DFT results

| crystal | space group | case | functional | remark | result |
|---|---|---|---|---|---|
| IGZO | P2/m | Vac_{Ga}–Hf_{In} complex, Ga and Zn ordered in rows, charge -1, spin 1/2, on the In site with 6 O at a mean 2.19 Å, about C1 symmetry, nucleus: In with 6 O at 2.13 to 2.22 Å, 4.87 Å from the atom with the most spin | HSE06 | - | quadrupole coupling eQVzz/h of ¹¹⁵In 180 MHz; field-gradient asymmetry η 0.45; net spin on the atom (in its Voronoi cell) 0.000 electrons |
| c-indium oxide | - | Fᵢ–Ge_{In} complex, charge +1, spin 1/2, on the In site with 6 O at a mean 2.18 Å, about C1 symmetry, nucleus: In with 1 F at 2.14 Å and 6 O at 2.14 to 2.29 Å, 2.29 Å from the atom with the most spin | DD-PBE0 on HSE06 geometries | a lower, rearranged state exists | quadrupole coupling eQVzz/h of ¹¹⁵In -113 MHz; net spin on the atom (in its Voronoi cell) -0.003 electrons |